First-principles data

We ran r²SCAN on a Cl_Tl⁰ center in rhombohedral TlO₃Cl (R3m) (35-atom cell) and found that its total spin moment per cell is 2 μB.
When a (001) slab of orthorhombic Ag₄Zr (Immm) (14.5 Å film) is calculated with r²SCAN, the ⟨d_NN⟩ is 2.866 angstrom, the geometric slab thickness excluding atomic radii is 13.11 angstrom and the closest atom–atom distance is 2.850 angstrom.
When a (100) slab of orthorhombic CoYGe₂ (Cmcm) (8.2 Å film) is calculated with GGA-PBEsol, the workfunction is 3.8 eV.
When a neutral Se vacancy in a sheet of CaMgP2Se6 (30-atom cell) is calculated with r2SCAN-L (remark: doubtful), the electron affinity χ is 4.0 eV.
When a (110) film of Mg2ZrTi (about 8 Å thick, with Ag for the outermost Mg) is calculated with GGA-PBEsol, the ⟨d_NN⟩ is 2.766 angstrom, the z_max − z_min of the atomic positions is 6.245 angstrom and the nearest-neighbor distance between a substituted site and the rest of the film is 2.710 angstrom.
When a Bi_Te center (site 3 of 6) in trigonal Cd₂MgTe₃ (P3m1) (1 in 18) is calculated with BEEF-vdW (remark: doubtful: the moment doesn't fit the electron count, so bands are partly filled on this k-mesh), the total spin moment per cell is 0.556 μB and the maximum atom-resolved spin moment is 0.121 μB.
When a V_Ta⁰ center in cubic AlCoTaLi (F4̄3m) (32-atom cell) is calculated with r2SCAN+rVV10 (remark: doubtful: the moment doesn't fit the electron count, so bands are partly filled on this k-mesh), the total spin moment per cell is 1.445 μB and the maximum atom-resolved spin moment is 0.204 μB.
We ran HSE on the (001) surface of Nb4Ru (C2/m) (8.5 Å film) and found that its calculated VBM–CBM gap is 0.0 eV.
When Ti substituting for Fe in Cs4KLiFe2F12 (R-3m) (1 in 4) is calculated with GGA-PBEsol, the substitutional energy is -5.3 eV.
We ran HSE on a Ge_In center (14-fold site) in rhombohedral In₃MgCa₄ (R3̄m) (1 in 12) and found that its substitutional energy is 0.0 eV.
We ran HSE on a P_Se center (site 3 of 8) in monoclinic ordered Hg₀.₁₂₅Zn₀.₈₇₅Se (Pm) (1 in 16) and found that its calculated E_LUMO − E_HOMO is 0.000 eV.
When a Sn_Bi center (site 2 of 2) in monoclinic BiSrO₃ (C2/c) (1 in 8) is calculated with r²SCAN, the calculated largest eigenvalue gap in the neighborhood of the Fermi level is 0.755 eV and the calculated E_LUMO − E_HOMO is 0.000 eV.
When a Sn_In center in orthorhombic In₂Mg₅Sr (Immm) (1 in 6) is calculated with GGA-PBEsol, the DOS within ~0.4 eV of E_F is 0.380 states/eV per atom.
We ran PET-MAD-S 1.6+D3(BJ) (machine-learned potential) on monoclinic Au₂MgF₈ (C2/m) and found that its E_f is -1.9 eV atom⁻¹.
When a Ti_Sc center in trigonal In₂ScN₃ (P3̄m1) (1 in 4) is calculated with r2SCAN+D3(BJ), the total spin moment per cell is 0.958 μB and the maximum atom-resolved spin moment is 0.701 μB.
We ran r2SCAN+SOC on a (010) slab of monoclinic TiCuTlTe₃ (P2₁/m) (5.8 Å film) (remark: doubtful: it includes the strain energy of another functional's geometry) and found that its surface energy per unit area is 0.4 J/m².
When monoclinic Ag₄SrBa₃As₂Sb₂ (Cm) is calculated with GGA-PBEsol, the atomic volume is 28 Å³/atom.
We ran r²SCAN on a Sc_Ba center in tetragonal Nb₅Ba₂O₉ (P4/mmm) (1 in 4) and found that its substitutional energy is 2.6 eV.
When orthorhombic Al₂ZnPt₅ (Cmmm) is calculated with r2SCAN+rVV10, the DOS within ~0.4 eV of E_F is 0.194 states/eV per atom.
When a (311) slab of Ir (13.9 Å film) is calculated with HSE03, the workfunction is 5.3 eV. When Ir (fcc, Fm-3m) is measured, the work function is 5.27 eV.
When the (001) surface of TaNbGe (Pnma) (8.4 Å film) is calculated with rev-vdW-DF2 (remark: doubtful: it includes the strain energy of another functional's geometry), the surface energy per unit area is 2.4 J/m².
We ran LAK on tetragonal BiIn₂Pd₄Zr₄Sb (I4̄) (remark: doubtful: it includes the strain energy of another functional's geometry) and found that its E_f is -0.6 eV atom⁻¹.
We ran GGA-PBEsol on the (110) surface of ZrNb2Mo (P4/mmm) (6.8 Å film) and found that its DOS within ~0.2 eV of E_F is 1.314 states/eV per atom.
When a Sc_Ca center in tetragonal Al₄Ca (I4/mmm) (1 in 9) is calculated with r2SCAN+SOC, the DOS within ~0.4 eV of E_F is 0.360 states/eV per atom.